DFT results

SevenNet-0+D3(BJ) (machine-learned potential) predicts that In₃PAs₂ [I4̄m2] has a shear modulus (Hill average) of 21.78 GPa, a Young's modulus (Hill average) of 57.88 GPa, an elastic constant C11 of 88.89 GPa, an elastic constant C12 of 37.22 GPa, an elastic constant C13 of 44.51 GPa and an elastic constant C33 of 76.94 GPa.

SevenNet-l3i5 (machine-learned potential) gives Nb2VC [P63/mmc] a shear modulus (Hill average) of 48.17 GPa, a Young's modulus (Hill average) of 132.2 GPa, an elastic constant C11 of 240.5 GPa, an elastic constant C12 of 127.7 GPa, an elastic constant C13 of 140.1 GPa and an elastic constant C33 of 265.4 GPa.

PET-MAD-S 1.6 (machine-learned potential) predicts that CaRbSbBr₆ [P312] has a shear modulus (Hill average) of 4.27 GPa, a Young's modulus (Hill average) of 11.32 GPa, an elastic constant C11 of 23.33 GPa, an elastic constant C12 of 13.95 GPa, an elastic constant C13 of 8.09 GPa and an elastic constant C33 of 8.78 GPa.

SevenNet-0 (machine-learned potential) predicts that Co₂PtSc [P4/mmm] (remark: doubtful: it relaxed to a cell whose proportions differ from the given one's by over 8%) has a shear modulus (Hill average) of 31.58 GPa, a Young's modulus (Hill average) of 88.35 GPa, an elastic constant C11 of 176.4 GPa, an elastic constant C12 of 160.5 GPa, an elastic constant C13 of 113.6 GPa and an elastic constant C33 of 187.2 GPa.

PET-OMat-S (machine-learned potential) predicts that Cr2FeGa [F-43m] has a shear modulus (Hill average) of 68.69 GPa, a Young's modulus (Hill average) of 176.8 GPa, an elastic constant C11 of 188.6 GPa, an elastic constant C12 of 113.3 GPa, an elastic constant C44 of 102.7 GPa and a Poisson's ratio (Hill average) of 0.287.

EAM (force field) predicts that MgTi3Cu4 [R-3m] has a shear modulus (Hill average) of 29.75 GPa, a Young's modulus (Hill average) of 81.72 GPa, an elastic constant C11 of 183.9 GPa, an elastic constant C12 of 86.09 GPa, an elastic constant C13 of 66.70 GPa and an elastic constant C33 of 166.8 GPa.

MACE-MPA-0 (machine-learned potential) gives SnPd₂ [Cmc2₁] a shear modulus (Hill average) of 31.03 GPa, a Young's modulus (Hill average) of 85.07 GPa, a Poisson's ratio (Hill average) of 0.371, a longitudinal speed of sound in a polycrystal of 3.826 km/s, a transverse speed of sound in a polycrystal of 1.734 km/s and an elastic Debye temperature of 223.0 K.

PET-MAD-S 1.6+D3(BJ) (machine-learned potential) gives TlScK₂Br₆ [R3] a shear modulus (Hill average) of 5.02 GPa, a Young's modulus (Hill average) of 13.55 GPa, an elastic constant C11 of 31.94 GPa, an elastic constant C12 of 20.22 GPa, an elastic constant C13 of 14.17 GPa and an elastic constant C33 of 11.66 GPa.